We ran r2SCAN+rVV10 with HSE06 band edges on the hexagonal MoN(11-20)/rhombohedral ZrCl2(0001) contact (remark: this method failed a lab check: a barrier's change between two metals on one substrate) and found that its electron barrier is 0.524 eV and its hole barrier is 0.844 eV.
We ran r2SCAN on Nb3GaC in Pm-3m and found that its formation energy is -0.2 eV per atom.
When Ca6N3ClF2 in P-3m1 is calculated with G0W0 from r2SCAN, the computed least direct gap by G0W0 with spin-orbit coupling is 3.65 eV and the computed excess of the least direct gap over the band gap by G0W0 with spin-orbit coupling is 0.00 eV.
We ran r2SCAN+rVV10 with HSE06 band edges on the rock-salt LaBi(100)/cubic ZnSe(110) contact (remark: this method failed a lab check: a barrier's change between two metals on one substrate) and found that its electron barrier is 0.729 eV and its hole barrier is 1.61 eV.